First-principles data

When the aqueous cleavage of the Si-O bond of SiF3-OSiH3 (a cluster model of SiO2) by OH⁻ (4 further explicit waters, etchant at 1 mol/L, associative path) is calculated with PBE0-D3(BJ)/SMD//B3LYP-D4 (remark: this method missed its lab check), the Gibbs free energy of the fifth transition state (Si–O bond cleavage) relative to the separated reactants at 25 °C is -16.7 kJ mol⁻¹ and the product-complex free energy at 25 °C, referenced to the free reactants is -61.7 kJ mol⁻¹.